When interstitial O in zinc-blende InP (F-43m) (charge 0, C1 but nearly Cs symmetry) is calculated with r²SCAN (remark: the defect has a further local mode, which wasn't calculated), the bond length r(O–P) at the defect centre (64-site cell, one-point Brillouin-zone sampling) is 1.583 Å and the net integrated spin magnetization is 0 Bohr magnetons.